First-principles data

crystal & theory & remark & energy change on exchange with a surface atom [eV] \\
\hline
a single Ru adatom on Ta(110) with Bi in a quarter of its top layer & r²SCAN+rVV10 & the adatom is metastable, as it's lower once it enters or rearranges the surface; probably depends on the cell's size; the added element's arrangement is assumed & -1.823 \\
a single Zn adatom on Cu(100) & r²SCAN+rVV10 & - & 0.257 \\